Computed values

With DD-RSH-CAM, we obtain for O on the Sb site in orthorhombic zinc monoantimonide (Pbca) (remark: further charges may be stable) a transition level above valence band (+1/-3) of 0.10 eV and a transition level below conduction band (+1/-3) of 0.48 eV.
With r2SCAN, we obtain for tetragonal MoNiPt₂ (I4/mmm) a field gradient Vzz (Mo) of 1.57 ×10²¹ V/m², a quadrupole coupling size (Mo) of 0.837 MHz and a highest NQR line (Mo) of 0.251 MHz.
Calculations on F on the O site in tetragonal Ba₃ZnON₂ (P4/mmm) (under the most favorable growth conditions for the defect) with r²SCAN with HSE06 band edges (remark: further charges may be stable) yield a formation energy with Fermi level in mid gap of -0.25 eV.
Calculations on iridium-193 Mössbauer spectra of orthorhombic Y₂FeRh₂Ir₂B₄ (Fmmm) with r2SCAN yield a quadrupole splitting (Ir) of -1.83 mm/s, a field gradient Vzz (Ir) of -11.7 ×10²¹ V/m² and a field gradient's asymmetry (Ir) of 0.30.
With DD-RSH-CAM, we obtain for a Mo antisite on the Lu site in orthorhombic Na₂LuMoO₄(PO₄) (Ibca) a transition level above valence band (0/-1) of 6.46 eV and a transition level below conduction band (0/-1) of 1.73 eV.
Calculations on tetragonal YIr₂CuB (P4/mmm) with r2SCAN yield a field gradient Vzz (Ir) of 23.7 ×10²¹ V/m², a field gradient's asymmetry (Ir) of 0.79, a quadrupole coupling size (Ir) of 468 MHz and a highest NQR line (Ir) of 257 MHz.
With r2SCAN, we obtain for a PdSi/AlGaN₂(0001) stack an interface energy of 1.02 J/m².
With r²SCAN+rVV10 with HSE06 band edges, we obtain for SiGe(110) (F4̄3m) on a PbBrF(001) (P4/nmm) substrate a conduction offset (film less substrate) of 0.34 eV.
With r²SCAN+rVV10, we obtain for gold-197 Mössbauer spectra of monoclinic BaAuSbSe₃ (P2₁/m) a quadrupole splitting (Au) of -0.97 mm/s, a field gradient Vzz (Au) of -8.58 ×10²¹ V/m² and a field gradient's asymmetry (Au) of 0.62.
Calculations on monoclinic Ba₁₂P₅N₂ (C2/m) with r²SCAN+rVV10 yield a computed band gap of 0.18 eV.
With r²SCAN with spin–orbit coupling, we obtain for tetragonal YCoNiSi₂ (I4̄m2) an orbital moments (spins along c, Y) of 0.004 μB, an orbital moments (spins along a, Y) of 0.005 μB and an orbital moments (spins along a, Co) of 0.039 μB.
Calculations on rhombohedral MgCr₄S₈ (R3m) with r²SCAN with spin–orbit coupling yield a magnetic anisotropy constant of -0.030 MJ/m³ and a magnetic anisotropy energy of -0.011 meV per magnetic atom.
Calculations on tetragonal CaHfZn (P4/nmm) with r2SCAN yield a states at the Fermi level of 0.68 per eV per atom.
With r2SCAN, we obtain for Sc4FeRh3 (I4/mmm) a mean Bader charge (Sc) of 1.53 e, a mean Bader charge (Fe) of -0.93 e and a mean Bader charge (Rh) of -1.72 e.
With r2SCAN, we obtain for gold-197 Mössbauer spectra of trigonal Sr₆Au₂N₃Cl (P3̄m1) a quadrupole splitting (Au) of 1.04 mm/s, a field gradient Vzz (Au) of 9.83 ×10²¹ V/m² and a field gradient's asymmetry (Au) of 0.00.
With r2SCAN, we obtain for SnV4O12 (C2) (at 300 K) a frequency below which heat is carried in 100 nm grains (50%) of 67 cm-1.